r²SCAN run on Pd1 Ru1 Sc1 Sn1 in F-43m finished: L* (CIELAB colour) = 72, CIELAB a* (+ red, − green) = 0.00, b* value = 0.00, chroma C* = 0.00
r²SCAN run on Ca1 Ga2 Ir1 Ni1 in I-4m2 finished: L* (CIELAB colour) = 80, CIELAB a* (+ red, − green) = -3, b* value = 9, chroma C* = 9
r²SCAN run on Al5 Cu6 Zn1 in Immm finished: L* (CIELAB colour) = 88, CIELAB a* (+ red, − green) = 0.00, b* value = -2, chroma C* = 2
r²SCAN run on SrTa2Ir2 in I4/mmm finished: L* (CIELAB colour) = 70, CIELAB a* (+ red, − green) = 3, b* value = -2, chroma C* = 4
r²SCAN run on Ba2 Eu1 O6 Re1 in Fm-3m finished: L* (CIELAB colour) = 37, CIELAB a* (+ red, − green) = -2, b* value = -10, chroma C* = 10
r²SCAN run on Al1 Y1 in Cmcm finished: L* (CIELAB colour) = 79, CIELAB a* (+ red, − green) = 1, b* value = 5, chroma C* = 5
r²SCAN run on Ag1 Au1 Rh1 Y1 in Pmmm finished: L* (CIELAB colour) = 80, CIELAB a* (+ red, − green) = 0.00, b* value = -1, chroma C* = 1
r²SCAN run on Pd3 Si4 Zr2 in Cmce finished: L* (CIELAB colour) = 75, CIELAB a* (+ red, − green) = -1, b* value = 3, chroma C* = 3
r2SCAN+rVV10 run on Cd4 K1 Sb3 in R-3m finished: L* (CIELAB colour) = 72, CIELAB a* (+ red, − green) = -4, b* value = -8, chroma C* = 9
r²SCAN run on Co3Ni2 in P4/mmm finished: L* (CIELAB colour) = 83, CIELAB a* (+ red, − green) = 1, b* value = 0.00, chroma C* = 1
r²SCAN run on Ag4 Al1 Ca5 in P4/mmm finished: L* (CIELAB colour) = 80, CIELAB a* (+ red, − green) = 3, b* value = 9, chroma C* = 10
r²SCAN run on Cu1 Ni2 Sb1 in I4/mmm finished: L* (CIELAB colour) = 69, CIELAB a* (+ red, − green) = -11, b* value = -10, chroma C* = 14
r²SCAN run on Sc4SbN2S in P-6m2 finished: L* (CIELAB colour) = 76, CIELAB a* (+ red, − green) = 0.00, b* value = 18, chroma C* = 18
r²SCAN run on Ho4RhIn in F-43m finished: L* (CIELAB colour) = 75, CIELAB a* (+ red, − green) = -1, b* value = -7, chroma C* = 7
r²SCAN run on TiNi9Ge2 in P4/mmm finished: L* (CIELAB colour) = 83, CIELAB a* (+ red, − green) = 1, b* value = 4, chroma C* = 4
r²SCAN run on ScZrRuAl in P4mm finished: L* (CIELAB colour) = 81, CIELAB a* (+ red, − green) = -2, b* value = 2, chroma C* = 3
r²SCAN run on Lu6Cu23 in Fm-3m finished: L* (CIELAB colour) = 82, CIELAB a* (+ red, − green) = 2, b* value = 4, chroma C* = 5
r²SCAN run on Yb2Pd3Ga9 in C2/c finished: L* (CIELAB colour) = 84, CIELAB a* (+ red, − green) = -1, b* value = 0.00, chroma C* = 1
r²SCAN run on Ga1 Si1 Y3 in Cmmm finished: L* (CIELAB colour) = 77, CIELAB a* (+ red, − green) = -1, b* value = 14, chroma C* = 14
r²SCAN run on Au4 Mg4 Pd5 in I4/m finished: L* (CIELAB colour) = 83, CIELAB a* (+ red, − green) = 1, b* value = 6, chroma C* = 6
r²SCAN run on Cu1 Pt5 Si1 in P4/mmm finished: L* (CIELAB colour) = 83, CIELAB a* (+ red, − green) = -1, b* value = 5, chroma C* = 5
r²SCAN run on Ru1 Sc2 Zr1 in Immm finished: L* (CIELAB colour) = 77, CIELAB a* (+ red, − green) = 0.00, b* value = 3, chroma C* = 3
r²SCAN run on Bi1 Hf6 Pt1 in Pm-3 finished: L* (CIELAB colour) = 83, CIELAB a* (+ red, − green) = 2, b* value = 11, chroma C* = 12
r²SCAN run on Cu2 Hf3 Zn9 in Immm finished: L* (CIELAB colour) = 76, CIELAB a* (+ red, − green) = 3, b* value = 5, chroma C* = 6